DFT results

DFT (PBE) run on CaCuP (No. 194), (11-20)-oriented surface, 6.1 Å slab finished: mean distance to the closest neighbouring atom = 2.466 angstrom, distance between the top and bottom atomic planes of the slab = 4.239 angstrom, shortest nearest-neighbor distance = 2.243 angstrom
PBE+D3(BJ) run on Al2GaB3N3P3 (No. 157), neutral Al on the B site (site 2 of 2), 36-site supercell finished: mean outward relaxation of the nearest neighbours around the defect = -0.060 angstrom, max. displacement of host atoms = 0.935 angstrom
DFT (PBE) run on KVSe2 (C2/c), (001) surface, 10.4 Å film finished: work function Φ = 3.8 eV
LAK run on Zn2Sn3O8 (No. 186), substitutional Bi impurity at the Zn site (6-fold site), 1 of 4 replaced finished: computed widest band gap in the vicinity of the Fermi level = 2.343 eV, computed occupied-unoccupied gap = 0.000 eV
HSE06@PBE run on PbZrBr6 (No. 149), free-standing 2D crystal, 1-layer slab finished: computed band gap = 4.0 eV
DFT (PBEsol) run on GaAlNP (No. 156), (11-20)-oriented surface, 8.6 Å slab finished: EA = 3.9 eV
PBE0@PBE run on HfSnO4 (P21/c), (001) surface, 5.4 Å film finished: computed band gap = 4.8 eV
DFT (PBE) run on YSc2N3 (No. 71), (010)-oriented surface, 7.0 Å slab finished: specific surface energy = 1.1 J/m2